{"compound": "Rh", "space_group": "Fm-3m", "system": "cleavage through a sheet of Re on Rh sites in the (111) plane, 4.0 Re per nm² or 1 per 4 primitive cells of the plane, neutral cell, cut between atomic planes 2.19 Å apart", "method": "r²SCAN", "remark": "this method missed its lab check; r2SCAN probably overstates the clean faces' magnetism", "segregation energy per Re atom from the bulk to the relaxed fracture surface (negative for an embrittler) [eV]": 0.52, "relative change in relaxed work of separation with respect to the pure crystal [%]": 7.3}